DFT results

tetragonal FeRh2In (P4/mmm, No. 123) (uniaxial strain ∥ [100]: -3%) was studied in PBEsol+DMFT, where its calculated bandgap energy equals 0.00 eV.

Within HSE06, rhombohedral AgAuTlBiCl6 (R3, No. 146) is found to have a calculated bandgap energy of 3.27 eV.

tetragonal BaAu2Ga2 (I4/mmm, No. 139) ([001] axis strained by +2.25%, remaining dimensions unchanged) was studied in HSE06, where its calculated bandgap energy equals 0.00 eV.

orthorhombic CsKAgAs (Ama2, No. 40) was studied in DD-RSH-CAM, where its calculated bandgap energy equals 1.97 eV.

cubic SnCuGe (F-43m, No. 216) was studied in HSE06, where its calculated bandgap energy equals 0.00 eV.

Within DD-r2SCANH, rhombohedral SrLa2SnO6 (R3, No. 146) (constrained to the CaLa2SnO6 lattice) is found to have a calculated bandgap energy of 6.66 eV.

tetragonal LaMgPd2Zn (I-4m2, No. 119) was studied in HSE06, where its calculated bandgap energy equals 0.00 eV.

cubic CoMg (Pm-3m, No. 221) was studied in WC, where its calculated bandgap energy equals 0.00 eV.

Within HSE06, rhombohedral TiTaC2 (R3m, No. 160) is found to have a calculated bandgap energy of 0.00 eV.

Within HSE06, cubic Sc4Fe3Ru (Im-3m, No. 229) (remark: doubtful: the cell isn't fully relaxed) is found to have a calculated bandgap energy of 0.00 eV.

Within SG4, rhombohedral ordered In0.6Ga0.4As (R3m, No. 160) is found to have a calculated bandgap energy of 0.00 eV.

Within DD-PBE0, orthorhombic AlNbO4 (Cmmm, No. 65) (uniaxial strain ∥ [100]: +3%) is found to have a calculated bandgap energy of 3.16 eV.

monoclinic WTiSi2 (P21/m, No. 11) was studied in HSE06, where its calculated bandgap energy equals 0.00 eV.

orthorhombic Sc2InYN4 (Cmmm, No. 65) was studied in HSE06, where its calculated bandgap energy equals 1.84 eV.

tetragonal Rb2SrCdAs2 (P-4m2, No. 115) was studied in HSE06, where its calculated bandgap energy equals 1.14 eV.

Within HSE06, Pb3SnSTe3 (R3m) (-2% uniaxial strain along [0001]) is found to have a calculated bandgap energy of 0.75 eV.